Simulation summary

Ca2HgC3N6 [C2/m] was studied in r²SCAN, where its ⟨d⟩ from the Ca site to its 6 NNs equals 2.449 angstrom. Within GGA-PBEsol, CaTeF6 [C2/m] is found to have a ⟨d⟩ from the Ca site to its 6 NNs of 2.244 angstrom. calcium thiosilicate [P2₁/m, No. 11] was studied in HSE06, where its ⟨d⟩ from the Ca site to its 6 NNs equals 2.908 angstrom.